First-principles data

Within r2SCAN meta-GGA, the Bi3Ti3O11(10-1) surface (P2/c) (remark: may be polar) is found to have a surface energy of 0.84 J/m².